Simulation summary

| crystal | symmetry | method | net spin moment [μB per atom] |
|---|---|---|---|
| Co$_{3}$NiAl$_{2}$ | Cm | HSEsol | 0.97 |